Calculated properties

optB88-vdW//rev-vdW-DF2 run on NH3 adsorbed on Rh(111) precovered with 1.9 (Cp) per nm², 1.57 nm² cell (remark: the same calculation in rev-vdW-DF2 missed its lab check on clean surfaces) finished: surface binding energy of the adsorbate, E_b (negative if bound) = -0.90 eV
ωB97M-V//r²SCAN+rVV10 run on tBuCOOH adsorbed on β-Si3N4(0001) with 6.0 NH2 and 6.0 NH per nm², coverage 0.67 per nm², intact (remark: not checked against measurements) finished: adsorption energy, negative when adsorption is favourable = -0.81 eV
RPBE-D3//r²SCAN+rVV10 run on iPrOH adsorbed on a free sheet of graphene, coverage 0.77 per nm², intact finished: adsorption energy, negative when adsorption is favourable = -0.28 eV
rev-vdW-DF2//r²SCAN+rVV10 run on PCl3 adsorbed on fluorinated α-Al2O3(0001), with 15.3 bridging F per nm², coverage 0.73 per nm², intact (remark: not checked against measurements) finished: adsorption energy, negative when adsorption is favourable = -0.27 eV
r²SCAN+rVV10//rev-vdW-DF2 run on Al(C2H5)2F adsorbed on Al/Rh-terminated RhAl(110) (remark: the same calculation in rev-vdW-DF2 missed its lab check) finished: surface binding energy of the adsorbate, E_b (negative if bound) = -2.22 eV, reaction energy to form it from solid aluminum and gaseous CH4, HF and H2 = -0.40 eV
ωB97M-V//r²SCAN+rVV10 run on MoCl5 adsorbed on amorphous SiO2 with 4.1 F per nm², coverage 0.69 per nm², intact (remark: not checked against measurements; one small patch, and a learned potential made the glass; the surface is metastable, as it has a lower form) finished: adsorption energy, negative when adsorption is favourable = -0.79 eV
vdW-DF2 run on H2S on O-terminated TiN(111), with a full O layer occupying the next N layer's sites, coverage 1.08 per nm², intact (remark: not checked against measurements; an idealized termination) finished: adsorption energy, negative when adsorption is favourable = -0.19 eV
optB88-vdW//rev-vdW-DF2 run on RuO3 adsorbed on Ru(0001) precovered with 15.7 Si per nm², 1.02 nm² cell (remark: the same calculation in rev-vdW-DF2 missed its lab check on clean surfaces; the surface itself rearranges; an adsorbed state may be short-lived; the layer is metastable) finished: surface binding energy of the adsorbate, E_b (negative if bound) = -6.22 eV, shift in adsorption energy vs. the clean surface (positive if weaker) = -1.34 eV
r²SCAN+rVV10 run on benzaldehyde adsorbed on Si(100)-(2×1), with one OH and one H on each dimer, and every OH on the same side of the row, coverage 0.85 per nm², intact (remark: not checked against measurements; at best metastable, as a reacted form is lower in r2SCAN+rVV10) finished: adsorption energy, negative when adsorption is favourable = -0.88 eV
rev-vdW-DF2 run on MoF6 on clean NiAl(110), coverage 1.08 per nm², intact (remark: the same calculation in r2SCAN+rVV10 missed its lab check; partly dissociated, with a bond stretched by over 18%) finished: adsorption energy, negative when adsorption is favourable = -2.63 eV
r²SCAN+rVV10 in VASP run on Ti(OiPr)4 adsorbed on Si0.5Ge0.5(100)-(2×1), with one H on each dimer atom, coverage 0.41 per nm², intact (remark: not checked against measurements; one random arrangement of the alloy) finished: adsorption energy, negative when adsorption is favourable = -0.79 eV
RPA+rSE@PBEsol//r²SCAN+rVV10 run on H2S on the hydroxylated (001) facet of anatase-phase TiO2 carrying 4.7 terminal OH groups per nm², coverage 0.78 per nm², intact (remark: not checked against measurements; the real surface's reconstruction is left out) finished: adsorption energy, negative when adsorption is favourable = -0.47 eV
rev-vdW-DF2 run on B(OEt)3 adsorbed on bare Cu(111), coverage 0.67 per nm², intact (remark: the same calculation in r2SCAN+rVV10 missed its lab check) finished: adsorption energy, negative when adsorption is favourable = -0.83 eV
rev-vdW-DF2 run on MoH2Cp2 adsorbed on Mo(110) precovered with 11.4 O per nm², 1.75 nm² cell (remark: this method missed its lab check on clean surfaces; the layer has a lower arrangement that the search missed) finished: surface binding energy of the adsorbate, E_b (negative if bound) = -1.99 eV
optB88-vdW//rev-vdW-DF2 run on surface-bound H2 on silicon-terminated C54-TiSi2(111) (remark: the same calculation in rev-vdW-DF2 missed its lab check) finished: surface binding energy of the adsorbate, E_b (negative if bound) = -0.07 eV
RPBE-D3//r²SCAN+rVV10 run on Hf(NMe2)4 adsorbed on bare In0.5Ga0.5As(110), coverage 0.51 per nm², intact (remark: the same calculation in r2SCAN+rVV10 missed its lab check; the alloy is an ordered stand-in) finished: adsorption energy, negative when adsorption is favourable = -1.38 eV